First-principles data

- hexagonal SrNaP (#189): r²SCAN+rVV10 and r²SCAN conduction-band Fröhlich electron–phonon coupling constant 1.05, e⁻ polaron binding energy 35 meV, conduction-band polaron mass 0.39 mₑ, Fröhlich polaron coupling constant for holes 1.29, E_bind of the hole polaron 43 meV, polaronic hole mass 0.59 mₑ